Computed values

Formula	Symmetry	System	Method	Remark	Result
AgCu9	C2/m, No. 12	(100) surface, 4.0 Å thick film	HSE06 hybrid DFT	doubtful	DOS near EF (about ±0.2 eV) 0.314 states/eV per atom
iron diindium tetraselenide (FeIn2Se4)	I-42m, No. 121	(101) surface, 10.3 Å thick film	HSE06 hybrid DFT	-	magnetic moment 0.57 μ_B/atom
Tl2CuNiF6	P4/mmm, No. 123	-	GGA-PBEsol	not the ground state; doubtful	lattice parameter a 4.069 Å; c lattice constant 8.143 Å
GeBi4Te7	P-3m1, No. 164	mercury atom occupying a bismuth lattice site (site 1 of 2), sublattice concentration 1/12	MACE-MPA-0 (machine-learned potential)	doubtful: it includes the strain energy of another functional's geometry	substitutional energy 0.58 eV
β-niobium hemicarbide	-	lanthanum atom occupying a niobium lattice site, sublattice concentration 1/18	HSE06 hybrid DFT	-	substitutional energy 4.03 eV
ordered In4.5Ga0.5Sn	Pmmm, No. 47	-	GGA-PBEsol	-	lattice parameter a 4.522 Å; b 5.096 Å; c lattice constant 13.07 Å; ρ_calc 7.389 g/cm³; average distance from each atom to its closest neighbor 3.121 Å; average distance from Sn to its 12 nearest neighbors 3.324 Å
Zr2Ti3NbN6	P3m1, No. 156	tin atom occupying a zirconium lattice site (site 1 of 2), sublattice concentration 1/8	r²SCAN+SOC	-	DOS near EF (about ±0.4 eV) 0.382 states/eV per atom
Co2NiAg	P4/mmm, No. 123	-	r2SCAN meta-GGA	-	lattice parameter a 3.605 Å; c lattice constant 3.850 Å
Fr2PdBr6	Fm-3m, No. 225	-	BEEF-vdW	-	average electron effective mass 0.76 m_e
Ti3Ni3GeSi2	P-62m, No. 189	(10-10) surface, 10.5 Å thick film	GGA-PBEsol	-	surface energy σ 2.89 J m-2
NiAu6Cu5	Immm, No. 71	(001) surface, 11.9 Å thick film	GGA-PBEsol	-	DOS near EF (about ±0.2 eV) 0.371 states/eV per atom
Nb12Ga6B5C	P-31m	-	optB86b-vdW	-	DOS near EF (about ±0.4 eV) 0.330 states/eV per atom
BaAg2GeSe3S	Cm	-	SevenNet-l3i5 (machine-learned potential)	-	maximum zone-centre vibrational frequency of the computational cell 329.2 1/cm
InGa2Al3P6	P-4m2	neutral P-on-Al antisite (site 2 of 2), 24-atom cell	r2SCAN meta-GGA	-	avg. 1NN radial relaxation around the defect (+ outward, − inward) 0.014 Å; maximum displacement of a host atom from its unrelaxed position 0.042 Å
gadolinium digermanate (Gd2Ge2O7)	C2/m, No. 12	-	GGA-PBEsol	-	minimum distance between any two atoms 1.754 Å
SnZnSeTe	-	neutral tin-on-zinc antisite defect in a sheet, supercell of 36 atoms	HISS	doubtful	E_vac − E_VBM 5.89 eV